Computed values

Calculations on the (001) monoclinic aluminum metaborate surface in P21/c, no. 14 with band alignment in G0W0 (on r2SCAN's bands) yield an ionisation energy by G0W0 at the most stable face of 11.29 eV and an electron affinity by G0W0 at the most stable face of 2.38 eV.
With band alignment in G0W0 (on r2SCAN's bands), we obtain for the (001) monoclinic Na2(NH3)2Te surface in C2/m, no. 12 an ionisation energy by G0W0 at the most stable face of 4.65 eV and an electron affinity by G0W0 of 0.66 eV.
Calculations on the (010) surface of LaAcN2 in Pmm2 with band alignment in G0W0 (on r2SCAN's bands) yield an ionisation energy by G0W0 at the most stable face of 3.12 eV and an electron affinity by G0W0 of 1.91 eV.
With band alignment in G0W0 (on r2SCAN's bands), we obtain for the (103) tetragonal Sr2SF2 surface in I4/mmm, no. 139 an ionisation energy by G0W0 at the most stable face of 5.52 eV and an electron affinity by G0W0 at the most stable face of -0.42 eV.
With band alignment in G0W0 (on r2SCAN's bands), we obtain for the (01-15) rhombohedral Sr3Nb2O8 surface in R-3m, no. 166 (remark: about 0.8 eV more on a face of like energy; the crystal distorts in a learned potential) an ionisation energy by G0W0 at the most stable face of 7.94 eV and an electron affinity by G0W0 at the most stable face of 1.44 eV.
Calculations on the (100) monoclinic Li4Zn2GaVS8 surface in C2, no. 5 with band alignment in G0W0 (on r2SCAN's bands) (remark: about 0.5 eV less on a face of like energy) yield an ionisation energy by G0W0 at the most stable face of 7.75 eV and an electron affinity by G0W0 of 5.35 eV.
Calculations on the (11-2) surface of Hf3ZrO8 in P-1 with band alignment in G0W0 (on r2SCAN's bands) yield an ionisation energy by G0W0 at the most stable face of 8.35 eV and an electron affinity by G0W0 at the most stable face of 2.34 eV.
With band alignment in G0W0 (on r2SCAN's bands), we obtain for the (110) surface of Cs6SiTeF8 in Fm-3m (remark: the crystal distorts in a learned potential) an ionisation energy by G0W0 at the most stable face of 3.43 eV and an electron affinity by G0W0 of -1.46 eV.
With band alignment in G0W0 (on r2SCAN's bands), we obtain for the (10-14) rhombohedral BaSrO2 surface in R-3m, no. 166 an ionisation energy by G0W0 at the most stable face of 4.85 eV and an electron affinity by G0W0 of 0.25 eV.
Calculations on the (001) triclinic TlTc2O8 surface in P-1, no. 2 with band alignment in G0W0 (on r2SCAN's bands) yield an ionisation energy by G0W0 at the most stable face of 9.51 eV and an electron affinity by G0W0 of 5.68 eV.
Calculations on the (001) surface of Na2SO4 in Fddd with band alignment in G0W0 (on r2SCAN's bands) (remark: about 2.2 eV less on a face of like energy) yield an ionisation energy by G0W0 at the most stable face of 9.86 eV and an electron affinity by G0W0 of 0.52 eV.
Calculations on the (001) monoclinic CsMgScSe2S surface in P21/m, no. 11 with band alignment in G0W0 (on r2SCAN's bands) yield an ionisation energy by G0W0 at the most stable face of 3.82 eV and an electron affinity by G0W0 of 0.01 eV.